Computed values

Ru3NbO8 in C2/m, No. 12 by LDA -> electronic density of states near the Fermi level (within about 0.4 eV) 0.718 states/eV per atom
TaW4ZrN6 in P-6m2 by MGGAC -> electronic density of states near the Fermi level (within about 0.4 eV) 0.399 states/eV per atom
NiTeO in P4/nmm, No. 129 by OFR2 -> electronic density of states near the Fermi level (within about 0.4 eV) 0.725 states/eV per atom
MgIr2O6 in Cmmm by LAK -> electronic density of states near the Fermi level (within about 0.4 eV) 0.461 states/eV per atom